Simulation summary

rVV10 run on monoclinic HfZrSe2Te2 in P2/m, no. 10 (remark: without LO-TO splitting) finished: highest zone-center phonon = 214 cm⁻¹
WC run on cubic TiMnPtIn intermetallic in F-43m, no. 216, using the TiMnPtAl cell parameters finished: density of states within about 0.2 eV of the Fermi level = 0.263 states/eV per atom, mean Fermi velocity = 2.020 10⁵ m/s, largest spin moment on one atom = 0.000 μB